First-principles data

crystal & symmetry & system & method & remark & result \\
\hline
monoclinic AgGaOS & P2$_1$/c & (110) surface, 9.2 Å thick film & hybrid DFT (HSE06) & - & electron affinity 3.84 eV \\
Sc$_2$Ni$_6$Si & - & (0001) thin film, ≈11-Å-thick layer with the outermost Ni substituted by Pd, indices in the ordered crystal's lattice basis & hybrid DFT (HSE06) & - & density of states within about 0.2 eV of the Fermi level 0.333 states/eV per atom \\
tetragonal Ti$_2$Pt & I4/mmm & neutral O$_{i}$, vs. pure elements, 27 atoms/cell & SOGGA & doubtful: it includes the strain energy of another functional's geometry & defect formation energy -4.38 eV \\
cubic MgZrCo$_4$ & F-43m & In$_{Mg}$, substituted fraction x = 1/4 & r2SCAN+rVV10 & doubtful: it includes the strain energy of another functional's geometry & substitution energy -0.28 eV \\
NbMoS3Se & - & As substituting for Se in a sheet, 1 in 6 & DFT (r2SCAN) & doubtful & work function 5.89 eV \\
In7GaSe8 & Cm & sheet, 2 layers & N12 & - & mean electron mass 0.16 electron masses \\
monoclinic ZnCuW$_2$S$_8$ & C2 & - & r2SCAN+rVV10 & - & energy of formation -0.43 eV per atom \\
TiS2I2 & C2/m & sheet, 3 layers & r2SCAN+SOC & - & theoretical band gap 0.78 eV \\
rhombohedral La$_4$Cs$_4$SeS$_3$Te$_4$ & R3m & - & DFT (PBEsol) & - & mean electron mass 0.55 electron masses \\
Y$_5$GeTe$_4$ & - & (001) thin film, thickness t ≈ 9 Å & hybrid DFT (HSE06) & - & work function 2.89 eV \\
Pt3Ag7 & Pmm2 & - & DFT (r2SCAN) & - & energy of formation 0.00 eV per atom \\
orthorhombic W$_2$TiMoSi$_4$ & Pmm2 & As$_{Si}$ (next to 4 Mo, 6 Si and 2 W), substituted fraction x = 1/16 & DFT (r2SCAN) & - & density of states within about 0.4 eV of the Fermi level 0.468 states/eV per atom \\
YPt5Al2 & I4/mmm & - & optB88-vdW & doubtful: it includes the strain energy of another functional's geometry & energy of formation -1.09 eV per atom \\
cubic MgCu$_4$In & F-43m & Al$_{In}$, substituted fraction x = 1/4 & DFT (LDA) & - & density of states within about 0.4 eV of the Fermi level 0.387 states/eV per atom \\
orthorhombic ordered ZrIn$_{0.5}$Al$_{0.5}$ & Pmmm & - & DFT (r2SCAN) & - & volume 20.6 Å³ per atom \\
RbTiSe$_2$ & - & (001) thin film, ≈8-Å-thick layer with the outermost Se substituted by S, indices in the ordered crystal's lattice basis & HISS & - & electron affinity 3.11 eV \\